Simulation summary

Compound & Space group & Case & Functional & Remark & Result \\
\hline
MgCaSrAsSb & Cmc21, no. 36 & - & PBEsol+D3 & doubtful: it includes the strain energy of another functional's geometry & ΔE_f -1.03 eV per atom \\
Al3In3P2As4 & C222, no. 21 & neutral aluminum vacancy defect (Vac(Al)) (next to 4 As), relative to the pure elements, supercell of 24 atoms & GGA-PBEsol & - & defect formation enthalpy ΔH_f 3.66 eV \\